Simulation summary

[r2SCAN] MgRb₄H₆ (P4/mnc): nearest neighbours (Mg–H) = 1.96 Å, nearest neighbours (Rb–H) = 2.88 Å
[r2SCAN+U+rVV10 shifted to the HSE06 gap] (NH4)2FeCl5·H2O (Pnma): onset of direct absorption at 1 per μm = 3.18 eV, calculated onset above band gap = 0.13 eV, onset of direct absorption at 10 per μm = 3.62 eV, direct absorption at 589 nm = 0.00 per μm, efficiency of an ideal solar cell 0.5 μm thick by direct absorption = 2.9 %
[r2SCAN] AlMoTiHf (F4̄3m): electrons per atom (filled shells, Al 3p) = 2.5, band centre from the Fermi level (filled shells, Al 3p) = -2.52 eV
[HSE06] Mn₂EuSb₂ (P3̄m1): calculated band gap = 0.4 eV
[r2SCAN] Sn₂Pd₈Sc (Immm): states at the Fermi level = 0.33 per eV per atom
[r2SCAN] TiVAl2 (I4/mmm): shear modulus = 65.8 GPa, Young's modulus = 166 GPa, Poisson ratio = 0.26, density = 4.15 g/cm³, hydrostatic bulk modulus = 115 GPa, universal anisotropy index = 4.6
[r2SCAN+U] RaPuCl6 (R-3): formation energy = -2.3 eV/atom
[r2SCAN+U] PuBiPbO₆ (P3̄1c): largest spin moment within a sphere = 1.32 μB